First-principles data

Q: What does DFT-HSE06 give for the hexagonal antiperovskite Ba<sub>3</sub>SbN (10-10) surface (top layer Sb, then Ba, from the bulk band edges)?
A: The ionization potential is 3.37 eV.

Task: estimate the DFT-r2SCAN result for the Cd<sub>2</sub>BeO<sub>3</sub> (110) surface (Cmc2<sub>1</sub>, #36) (top layer CdBeO, then O, from the bulk band edges).
Answer: ionization potential 5.82 eV